Computed values

Bi2Se2S (Pnma, No. 62)
functional: r2SCAN shifted to the HSE06 gap + SOC
refractive index along the a axis at 589 nm: 4.96
refractive index n along [010] at λ = 589 nm: 5.23
refractive index along the c axis at 589 nm: 5.07

Ca2PbI6 (R-3m)
functional: r2SCAN shifted to the HSE06 gap + SOC
no(589 nm): 2.38
refractive index along the c axis at 589 nm: 2.29

Cu5O2(SeO3)2Cl2 (P21/c)
functional: r2SCAN shifted to the HSE06 gap
refractive index n along [010] at λ = 589 nm: 2.09
RI at 589 nm (vibration direction 26° from a): 2.10
n (λ = 589 nm, E at 17° to c): 2.20

BiBa3RbO6 (R-3c, No. 167)
functional: r2SCAN shifted to the HSE06 gap
no(589 nm): 2.05
refractive index along the c axis at 589 nm: 2.02

KIn2AcBr6 (R3)
functional: r2SCAN+rVV10 shifted to the HSE06 gap
no(589 nm): 2.02
refractive index along the c axis at 589 nm: 1.99

Zn3Cs2Se4 (Ibam, No. 72)
functional: r2SCAN+rVV10 shifted to the HSE06 gap
refractive index along the a axis at 589 nm: 2.39
refractive index n along [010] at λ = 589 nm: 2.38
refractive index along the c axis at 589 nm: 2.31

Hf2YLiN4 (Cmcm, No. 63)
functional: r2SCAN shifted to the HSE06 gap
refractive index along the a axis at 589 nm: 3.42
refractive index n along [010] at λ = 589 nm: 3.17
refractive index along the c axis at 589 nm: 2.86

URb2GeTe4 (P2/m, No. 10)
functional: r2SCAN+rVV10 shifted to the HSE06 gap
refractive index approximately perpendicular to (001) at a wavelength of 589 nm: 2.71
RI at 589 nm (vibration direction 3° from a): 3.48
refractive index n along [010] at λ = 589 nm: 3.70

C30H34O8 (C2, No. 5)
functional: r2SCAN+rVV10 shifted to the HSE06 gap
RI at 589 nm (vibration direction 14° from a): 1.60
refractive index n along [010] at λ = 589 nm: 1.72
n (λ = 589 nm, E at 37° to c): 1.77

Cs5NpS6 (C2/m)
functional: r2SCAN+rVV10 shifted to the HSE06 gap
RI at 589 nm (vibration direction 33° from a): 2.55
refractive index n along [010] at λ = 589 nm: 2.55
n (λ = 589 nm, E at 53° to c): 2.62

C13H14O7 (C2/c, No. 15)
functional: r2SCAN+rVV10 shifted to the HSE06 gap
RI at 589 nm (vibration direction 32° from a): 1.53
refractive index n along [010] at λ = 589 nm: 2.00
n (λ = 589 nm, E at 40° to c): 2.28

MnCaF5 (C2/c, No. 15)
functional: r2SCAN+U shifted to the HSE06 gap
refractive index along the c axis at 589 nm: 1.44
refractive index n along [010] at λ = 589 nm: 1.49
n(589 nm) for E ⊥ bc: 1.52

NaAgN2O6 (C2/c, No. 15)
functional: r2SCAN shifted to the HSE06 gap
n (λ = 589 nm, E at 27° to c): 1.47
refractive index n along [010] at λ = 589 nm: 1.83
RI at 589 nm (vibration direction 41° from a): 1.86

Bi2CuUS6 (R3)
functional: r2SCAN+rVV10 shifted to the HSE06 gap
no(589 nm): 3.85
refractive index along the c axis at 589 nm: 3.48

SmLa2Cs3S6 (C2/m, No. 12)
functional: r2SCAN+rVV10 shifted to the HSE06 gap
refractive index at 589 nm normal to the ab plane: 2.19
refractive index n along [010] at λ = 589 nm: 2.28
refractive index along the a axis at 589 nm: 2.28

neptunium(III) chloride (NpCl3) (P63/m, No. 176)
functional: r2SCAN+rVV10 shifted to the HSE06 gap
no(589 nm): 1.94
refractive index along the c axis at 589 nm: 1.99